DFT results

formula; symmetry; theory; computed smallest same-k valence-to-conduction gap with SOC [eV]; lab value
C3H13Cl2N3OPt; P-1; r2SCAN+rVV10; 2.18; -
AgHgSeCl; Pbam; r2SCAN+rVV10; 1.20; -
CsK2Sb; Fm-3m; r2SCAN+rVV10; 1.56; band gap = 1.0 eV
Bi2CdF12; P-1; r2SCAN+rVV10; 3.14; -
Ra2YAg5S6; C2/m; DFT (r2SCAN); 1.72; -
K8As2Po; Immm; r2SCAN+rVV10; 0.73; -
Sn(SeO3)2; R3; r2SCAN+rVV10; 3.66; -
Tl3AgTe2; P21/c; r2SCAN+rVV10; 0.74; -
ordered PtSe0.5S1.5; C2/m; r2SCAN+rVV10; 1.25; -
SrZnBiH; P3m1; DFT (r2SCAN); 0.29; -
KTl2ScCl6; R-3; r2SCAN+rVV10; 3.97; -
PbHSe; P21/c; r2SCAN+rVV10; 1.12; -
Sr14Sn3P12; R3; r2SCAN+rVV10; 1.38; -
LaBiTe; Pnma; r2SCAN+rVV10; 0.42; -
La3Ag3Sb4; I-43d; r2SCAN+rVV10; 0.65; -
ordered TlSr0.5Ca0.5Cl3; R3; r2SCAN+rVV10; 4.50; -